Computed values

| Compound | Case | Theory | Remark | Result |
|---|---|---|---|---|
| P_Al substitution at the (101)[010] STGB in θ-CuAl2 | 1.08 solute atoms per nm² | PBEsol + Landauer transport | the same calculation in r2SCAN missed its lab check on pure metals' clean boundaries; a lower structure of the clean boundary exists; may not be converged | ΔγGB (specific resistance change from the clean GB) 0.090 fΩ m²; RA product 0.728 fΩ m²; mean probability of electron backscattering at the interface 42.4 %; Landauer conductance divided by cross-sectional area 0.5826 ×10¹⁵ S/m² |
| interstitial O solute at the Σ33 (-2 -13 5)/(-3 -3 2) asymmetric grain boundary of bcc Mo, θ = 33.6° | site ranked 8 of 90 from the most stable by a learned potential, 0.72 solute atoms per nm² | LAK + Landauer transport | the same calculation in r2SCAN missed its lab check on pure metals' clean boundaries | ΔγGB (specific resistance change from the clean GB) 0.049 fΩ m²; RA product 0.936 fΩ m²; mean electron reflection probability for incidence from the (-2 -13 5) grain 52.6 %; mean electron reflection probability for incidence from the (-3 -3 2) grain 52.1 %; Landauer conductance divided by cross-sectional area 0.5591 ×10¹⁵ S/m² |
| Σ3 (111)[1-10] symmetric tilt grain boundary of CsCl-structured RuAl with N in interstitial sites | 6.49 solute atoms per nm² | r2SCAN + Landauer transport | this method missed its lab check on pure metals' clean boundaries; the solute hardly binds there; the solute's site lies off the boundary plane; the functionals differ widely on the added resistance; may not be converged | ΔγGB (specific resistance change from the clean GB) 0.27 fΩ m²; RA product 1.78 fΩ m²; mean probability of electron backscattering at the interface 71.1 %; Landauer conductance divided by cross-sectional area 0.4005 ×10¹⁵ S/m² |
| interstitial O at the Σ7 (321)[-111] symmetric tilt grain boundary in CsCl-type NiAl | 3.26 solute atoms per nm² | LAK + Landauer transport | the same calculation in r2SCAN missed its lab check on pure metals' clean boundaries; the solute changed the boundary's structure; may not be converged | ΔγGB (specific resistance change from the clean GB) 0.205 fΩ m²; RA product 0.996 fΩ m²; mean probability of electron backscattering at the interface 51.0 %; Landauer conductance divided by cross-sectional area 0.5119 ×10¹⁵ S/m² |
| fcc Cu Σ5 (210)[001] symmetric tilt grain boundary with Al segregant | substituting for Cu, 7.0 solute atoms per nm² | PBEsol + Landauer transport | the same calculation in r2SCAN missed its lab check on pure metals' clean boundaries; may not be converged | ΔγGB (specific resistance change from the clean GB) 0.053 fΩ m²; RA product 0.192 fΩ m²; mean probability of electron backscattering at the interface 18.2 %; Landauer conductance divided by cross-sectional area 0.9484 ×10¹⁵ S/m² |
| Co at the Σ11 (113)[1-10] symmetric tilt grain boundary in fcc Ir | substituting for Ir, 8.16 solute atoms per nm² | PBEsol + Landauer transport | the same calculation in r2SCAN missed its lab check on pure metals' clean boundaries; what a magnetic solute adds depends strongly on the functional; may not be converged | ΔγGB (specific resistance change from the clean GB) 0.127 fΩ m²; RA product 0.406 fΩ m²; mean probability of electron backscattering at the interface 45.4 %; Landauer conductance divided by cross-sectional area 1.118 ×10¹⁵ S/m² |
| N solutes at the symmetric Σ7 (21-30)[0001] tilt boundary in hcp Ru | interstitial, 3.28 solute atoms per nm² | LAK + Landauer transport | the same calculation in r2SCAN missed its lab check on pure metals' clean boundaries | ΔγGB (specific resistance change from the clean GB) 0.123 fΩ m²; RA product 0.702 fΩ m²; mean probability of electron backscattering at the interface 50.7 %; Landauer conductance divided by cross-sectional area 0.7222 ×10¹⁵ S/m² |
| Σ11 (113) symmetric tilt grain boundary about the [1-10] axis in fluorite CoSi2, with Cu substituting for Co | 2.13 solute atoms per nm² | r2SCAN + Landauer transport | this method missed its lab check on pure metals' clean boundaries; the solute hardly binds there; the solute's site lies off the boundary plane; may not be converged | ΔγGB (specific resistance change from the clean GB) -0.27 fΩ m²; RA product 1.71 fΩ m²; mean probability of electron backscattering at the interface 57.9 %; Landauer conductance divided by cross-sectional area 0.3382 ×10¹⁵ S/m² |
| Si on Ti sites of the (131) twin boundary in the C54 polymorph of TiSi2 | 2.74 solute atoms per nm², with a the shortest axis and c the longest | LAK + Landauer transport | the same calculation in r2SCAN missed its lab check on pure metals' clean boundaries; may not be converged | ΔγGB (specific resistance change from the clean GB) -0.13 fΩ m²; RA product 1.78 fΩ m²; mean probability of electron backscattering at the interface 52.8 %; Landauer conductance divided by cross-sectional area 0.2965 ×10¹⁵ S/m² |
| interstitial O at the asymmetric 52.2° grain boundary (3 -4 0)/(2 -11 10) (Σ75) in fcc Rh | site ranked 2 of 164 from the most stable by a learned potential, 0.92 solute atoms per nm² | PBEsol + Landauer transport | the same calculation in r2SCAN missed its lab check on pure metals' clean boundaries; the solute changed the boundary's structure | ΔγGB (specific resistance change from the clean GB) 0.010 fΩ m²; RA product 0.433 fΩ m²; mean electron reflection probability for incidence from the (3 -4 0) grain 50.3 %; mean electron reflection probability for incidence from the (2 -11 10) grain 49.8 %; Landauer conductance divided by cross-sectional area 1.156 ×10¹⁵ S/m² |